Calculated properties

Q: What does r2SCAN on HSE06 geometries give for the C_{O}-Cl_{O} associate in monoclinic ZrO2 (charge 0, spin 1/2, on the O site with 4 Zr at a mean 2.21 Å and the O site with 3 Zr at a mean 2.09 Å, about C1 symmetry, nucleus: Zr with 6 O at 2.03 to 2.22 Å and 1 Cl at 2.44 Å, 4.71 Å from the atom with the most spin) (remark: this charge is never the stable one; the sign means little, as η is near 1)?
A: The e²qQ/h (⁹¹Zr) is -23.2 MHz.